Calculated properties

compound & space group & method & calculated band gap [eV] \\
\hline
Rb$_{3}$LiPb$_{4}$ & Cmcm & DFT-HSE06 & 0.55 \\